Calculated properties

GaN, K on the Ga site, charge -1, spin 1/2, about Cs symmetry, nucleus: Ga with 4 N at 1.93 to 1.94 Å, 1.94 Å from the atom with the most spin, mean of 2 alike; DD-PBE0 on HSE06 geometries (remark: the isotropic part lacks core polarization); isotropic hyperfine parameter a(⁶⁹Ga) -83.9 MHz; anisotropic part (A∥ − a_iso)/2 of the ⁶⁹Ga hyperfine interaction -1.28 MHz